Calculations on HfZrNbN3 [P3m1] with PET-OMat-S (machine-learned potential) yield a lowest ω_opt(Γ) (< 0 if imaginary) of 114.0 cm^-1.
Calculations on TaSi₃Ge₄ [No. 215] with LDA yield a lowest ω_opt(Γ) (< 0 if imaginary) of 55.95 cm^-1.
With PBE, we obtain for TiMoRe₂ [No. 225] (-2% biaxial strain in the (110) plane) a lowest ω_opt(Γ) (< 0 if imaginary) of 173.7 cm^-1.
Calculations on TiWAl₄ [No. 22] with EAM (force field) yield a lowest ω_opt(Γ) (< 0 if imaginary) of 16.66 cm^-1.
With optB88-vdW, we obtain for titanium(IV) sulfide (TiS₂) [No. 164] a lowest ω_opt(Γ) (< 0 if imaginary) of 126.3 cm^-1.
With MACE-MPA-0 (machine-learned potential), we obtain for Ba₂PbHf₃O₉ [No. 123] a lowest ω_opt(Γ) (< 0 if imaginary) of -74.25 cm^-1.
Calculations on ordered Cd₀.₇₅Zn₀.₂₅Se [No. 6] with LDA yield a lowest ω_opt(Γ) (< 0 if imaginary) of 32.03 cm^-1.
With PBE+D3(BJ), we obtain for AlB₅As₆ [No. 187] a lowest ω_opt(Γ) (< 0 if imaginary) of -326.3 cm^-1.
Calculations on SiGe [R-3m] with PBE yield a lowest ω_opt(Γ) (< 0 if imaginary) of 86.04 cm^-1.
Calculations on La₂NiZnO₆ [No. 148] with PBEsol yield a lowest ω_opt(Γ) (< 0 if imaginary) of 69.08 cm^-1.
With PET-MAD-S 1.6 (machine-learned potential), we obtain for GaBP2 [P3m1] (-2% uniaxial strain along [0001]) a lowest ω_opt(Γ) (< 0 if imaginary) of 131.2 cm^-1.
With r²SCAN, we obtain for YAl2 [Fd-3m] (at 1 GPa) a lowest ω_opt(Γ) (< 0 if imaginary) of 167.9 cm^-1.